First-principles data

According to SCAN+rVV10, a neutral Ga monovacancy (V_Ga) in Sc3GaN4 (C2/m, #12) (32-atom cell) (remark: doubtful: the moment doesn't fit the electron count, so bands are partly filled on this k-mesh) has a total spin magnetic moment of the cell of 1.431 μB and a maximum atom-resolved spin moment of 0.165 μB.
At the rSCAN level, GaAl7As8 (Pmm2, #25) shows a calculated electronic band gap of 1.78 eV.
According to DFT (PBEsol), a neutral Cd monovacancy (V_Cd) (12-fold site) in C14 Laves phase YbCd2 (36-atom cell, Yb-rich) has a formation enthalpy of 0.64 eV.
According to DFT (PBEsol), Ni-site Cu (Cu_Ni) (site 2 of 3) in Pt5Ni7 (C2/m, #12) (1 in 21) has an electronic density of states near the Fermi level (within about 0.4 eV) of 1.472 states/eV per atom, a spin polarization around the Fermi energy of -44.06 %, a total spin magnetic moment of the cell of 17.56 μB and a maximum atom-resolved spin moment of 0.799 μB.
At the PET-OMat-S (machine-learned potential) level, a neutral Ni vacancy in CoNi2Ga6 (P-3m1) (36-atom cell, from the pure elements) shows a formation enthalpy of 0.92 eV.
According to HSE06 hybrid DFT, Ni-site Co (Co_Ni) (site 2 of 2) in TiNi3Si8 (R-3m, #166) (1 in 12) has an electronic density of states near the Fermi level (within about 0.4 eV) of 0.260 states/eV per atom.
At the DFT-LDA level, TiZr2TaSe8 (C2/m, #12) shows an electronic density of states near the Fermi level (within about 0.4 eV) of 0.392 states/eV per atom.
According to HSE06 hybrid DFT, a neutral F interstitial in InGaAlSb3 (P3m1) (36-atom cell) has a calculated maximum gap around the Fermi energy of 0.369 eV and a calculated ε(lowest unoccupied) − ε(highest occupied) of 0.000 eV.
At the DFT (PBEsol) level, Rb2P2MnS6 (P21/c, #14) shows a maximum atom-resolved spin moment of 4.313 μB.
According to PET-OMat-S (machine-learned potential), Y2FeC2 (C2/m) has a formation enthalpy of -0.35 eV atom⁻¹.
At the r2SCAN+D3(BJ) level, a (100)-oriented surface of Cd3SnSe4 (I-42m, #121) (9.4 Å film) shows a conduction band minimum below the vacuum level of 5.22 eV.
According to r2SCAN+SOC, a (001)-oriented surface of Y2Pt2In3 (C2/m, #12) (13.6 Å film) has an electronic density of states near the Fermi level (within about 0.2 eV) of 0.565 states/eV per atom.
At the HSE06 hybrid DFT level, a (11-20)-oriented surface of Ta2W3Mo4 (P-3m1, #164) (8.9 Å film) shows an electronic density of states near the Fermi level (within about 0.2 eV) of 0.548 states/eV per atom.
At the SOGGA level, a neutral Zn-on-Sb antisite (Zn_Sb) (5-fold site) in Ti2ZnSb3 (P-4m2, #115) (24-atom cell, from the pure elements) (remark: doubtful: it includes the strain energy of another functional's geometry) shows a formation enthalpy of 1.94 eV.
According to DFT (PBEsol), Ni-site Cu (Cu_Ni) (site 1 of 2) in Ni4ZnO8 (R-3m, #166) (1 in 8) (remark: not the ground state; doubtful) has a substitution energy of 0.70 eV.
At the HSE06 hybrid DFT level, Pd-site Cu (Cu_Pd) in Cs2PdSb2 (C2/c, #15) (1 in 6) shows a calculated maximum gap around the Fermi energy of 1.165 eV and a calculated ε(lowest unoccupied) − ε(highest occupied) of 0.000 eV.